{"formula": "short-circuited capacitor of tetragonal P4mm BaTiO3(001) with Rh-terminated RhAl(001) electrodes", "case": "16 cation planes thick, ending in TiO2 below and BaO above, CsCl-type RhAl strained to fit the film, abrupt single-domain model, polarized toward the top interface", "xc": "PBEsol on r2SCAN+rVV10 geometries", "remark": "not checked against measurements; the electrode is strained by up to 5.7%; a band edge may be pinned at the Fermi level", "E⊥ in the film (normal to the film plane, negative if opposing P) [MV/cm]": 0.6}
{"formula": "interface-adjacent O vacancy in the Al2O3/4H-SiC(0001) heterostructure", "case": "0.8 Å into the amorphous Al2O3 from interface 1, the Si face, (0001), of 4H-SiC against Al2O3, at a site bonded to 1 Al + 1 Si", "xc": "DFT (r2SCAN)", "remark": "one site in one model; shallow levels aren't counted; includes a wider rearrangement of the stack; a lower structure may be missing", "stable charge state q at EF = EV (4H-SiC) [e]": 2, "stable charge state at the CBM of 4H-SiC [e]": 0.00}
{"formula": "the gas-phase abstraction Ga(CH3)3 + Cl → Ga(CH2)(CH3)2 + HCl", "xc": "ωB97M-V//ωB97X-D3(BJ)", "remark": "this method missed its lab check on activation energies; the saddle lies below the separated products", "enthalpy of the doublet transition state relative to the separated reactants at 298 K [kJ mol⁻¹]": -27.0}
{"formula": "α-quartz SiO2", "sg": "P3221", "case": "vacancy–B defect pair (VO–BSi), spin state with total moment 0 μB for defect charge +1 and 1 μB for defect charge 0, metastable form of the defect at charge +1", "xc": "DD-r2SCAN", "remark": "the carrier changes its orbital on the way; from an extrapolated curve; such barriers missed their lab check, and real ones can be far lower", "height of the crossing point above the initial-state minimum in the configuration coordinate diagram, electron capture at q = +1 [eV]": 0.37}
{"formula": "dissociation of adsorbed SiH3OC(CH3)(CHC(CH3)(O)) into adsorbed SiH2OC(CH3)(CHC(CH3)(O)) and an adsorbed H atom on the (111) surface of Ni", "xc": "optB88-vdW//rev-vdW-DF2", "remark": "the same calculation in rev-vdW-DF2 missed its lab check; it probably has a faster way to split; no saddle was found on the path; further bonds break past the saddle", "barrier along the proposed path, relative to the gas-phase reactant [eV]": -0.94}
{"formula": "the aqueous cleavage of the Ge-H bond of GeH(GeH3)2-H (a cluster model of germanium) by water", "case": "3 further explicit waters, in pure water, direct path with no adduct", "xc": "LC-ωPBE-D3(BJ)/SMD//B3LYP-D4", "remark": "this method missed its lab check; ωB97M-V's barriers for Ge and SiGe are far above those from measured etch rates", "ΔG‡(25 °C, largest rise from reactants or any earlier minimum) [kJ mol⁻¹]": 189.4, "common logarithm of the transition-state theory (TST) rate per bond per second in pure water at 25 °C": -20.4}
{"formula": "free pair of neutral lithium and cobalt atoms", "case": "spin-polarized (unrestricted), lowest state found", "xc": "scalar-relativistic r2SCAN", "number of excess majority-spin electrons at a distance of 0.7 Å": 0.00, "number of excess majority-spin electrons at a distance of 0.8 Å": 0.00, "number of excess majority-spin electrons at a distance of 0.9 Å": 0.00, "number of excess majority-spin electrons at a distance of 1 Å": 2, "number of excess majority-spin electrons at a distance of 1.1 Å": 2, "number of excess majority-spin electrons at a distance of 1.2 Å": 2}
{"formula": "NbNi3", "sg": "Pmmn", "case": "axes a < c < b", "xc": "r2SCAN + Boltzmann transport with electron-phonon scattering", "remark": "this method missed its lab check on Hall coefficients for a constant mean free path; so anisotropic that a polycrystal's value can lie far from the mean", "ordinary Hall coefficient for B ∥ a and ωcτ ≪ 1 at 295 K (RH < 0 for electrons) [×10⁻¹⁰ m³/C]": 7.50, "initial slope dρ_H/dB of the ordinary Hall resistivity for B ∥ b at 295 K (negative if electron-like) [×10⁻¹⁰ m³/C]": 5.61, "low-field ordinary RH (295 K, H ∥ c) [×10⁻¹⁰ m³/C]": 2.92, "direction-averaged ordinary low-field Hall coefficient RH at 295 K (negative for electrons) [×10⁻¹⁰ m³/C]": 5.35, "295 K Hall mobility calculated from directional means (phonon scattering only) [cm²/(V s)]": 22}